Simulation summary

AsBInP (Pmm2) by DFT (PBEsol) → ΔEf 0.0 eV per atom
GeRu2Ti (P4/mmm) by DFT-LDA → ΔEf -0.7 eV per atom
Ir2Pb3Sn (Pn-3m) by DFT (PBEsol) → ΔEf 0.1 eV per atom
AlAsGa2N2 (P3m1) by DFT (r2SCAN) → ΔEf -0.5 eV per atom
MgO4Ru (P2/c) by optB86b-vdW (remark: doubtful: it includes the strain energy of another functional's geometry) → ΔEf -1.7 eV per atom
Al4AuRhY2 (Amm2) by MS0 → ΔEf -0.9 eV per atom
BaCuO2 (barium cuprate) (Cmcm) by DFT (r2SCAN) → ΔEf -1.8 eV per atom
Al4SSb4Zn (R3m) by hybrid DFT (HSE06) → ΔEf -0.4 eV per atom